| Formula | Symmetry | System | Method | DOS near EF (about ±0.4 eV) [states/eV per atom] |
|---|---|---|---|---|
| TaNb4Ga3 | No. 15 | neutral point defect V_Ta, supercell size: 32 atoms | HISS | 0.372 |
| covellite cupric sulfide | - | point defect P_S (4-fold site), x_P = 5.56% | DFT-r2SCAN | 0.318 |